Simulation summary

Compound; Symmetry; Case; Theory; Remark; Result; measured
CsLi2S4Sn2Tl; No. 8; -; MACE-MPA-0 (machine-learned potential); -; lowest optical phonon at the zone centre (negative if imaginary) 15.73 cm⁻¹; -
hafnium silicate; No. 88; using the HfGeO4 cell parameters; r²SCAN; -; calculated band gap 5.13 eV; unstrained HfSiO4 (amorphous): band gap = 6.0 eV
HfIn6Sc4Ti; No. 139; (001) biaxial strain, ε = +0.75%; HSE; doubtful; volume 21.9 Å³/atom; -
AsIn4N2P; No. 82; -; r²SCAN; -; volume 20.6 Å³/atom; -